First-principles data

ordered Sr0.25Ca0.75ZrN2 (C2/m) / LDA (remark: doubtful: it includes the strain energy of another functional's geometry) / ΔE_mix vs. Imma CaZrN2 and Imma SrZrN2: 30.73 meV/atom
In3Se4 (R-3m), point defect Ca_{In} (3-fold site), 1 in 12 / r2SCAN+D4 (remark: doubtful) / density of states within about 0.4 eV of the Fermi energy: 0.171 states/eV per atom
Zr2S (P63/mmc), point defect Mo_{Zr}, 1 in 16 / OFR2 / density of states within about 0.4 eV of the Fermi energy: 0.663 states/eV per atom
ordered PtI0.75Br2.25 (P1) / r2SCAN / average volume per atom: 29.8 Å³/atom
RbTlS(11-20) slab (P3m1), 4.3 Å film / PBEsol / surface energy σ: 0.23 J m-2
Mo3VSe7Te (Cm), sheet, 1 layer / r2SCAN+D3(BJ) / cleavage energy Ecl: 0.49 J m-2
Zn2ZrF8(001) slab (C2/m), 12.8 Å film / HSE06 / surface energy σ: 0.08 J m-2
Ag2CdGeTe4 (Fmm2) / PBEsol / average volume per atom: 31.3 Å³/atom